Calculated properties

When RuBe3 (Pmma) is calculated with r²SCAN, the bulk elastic modulus is 187 GPa.